Calculated properties

r2SCAN+U run on MoHf₂O₆ (#2) (remark: without scattering by spins) finished: κ_L along a at 300 K (BTE, r2SCAN+U) = 25.11 W m⁻¹ K⁻¹, κ_lat,b (300 K, BTE, r²SCAN+U) = 15.60 W m⁻¹ K⁻¹, c-axis lattice thermal conductivity at 300 K from the Boltzmann transport equation with r2SCAN+U = 18.21 W m⁻¹ K⁻¹, largest principal value of the r2SCAN+U BTE lattice thermal conductivity tensor at 300 K = 25.13 W m⁻¹ K⁻¹, directionally averaged isotopically pure lattice thermal conductivity κ_lat at 300 K from the Boltzmann transport equation with r²SCAN+U = 19.61 W m⁻¹ K⁻¹
strained cells' stresses (r2SCAN+rVV10) run on PbAl2Te4 (P4/nbm) finished: longitudinal modulus used as AMSET input = 55 GPa